Computed values

PtFe₃Si₄ (space group R3, no. 146); DFT-LDA; largest spin moment on one atom 0.668 μB